DFT results

CrMoN2 [Cm, #8], (100) plane strained biaxially by +2.4%
functional: DFT (PBEsol)
mean in-plane stress, positive in tension: 16.21 GPa

NbCu2 [Fd-3m, #227]
functional: DFT (PBE)
density of states within about 0.2 eV of the Fermi level: 1.528 states/eV per atom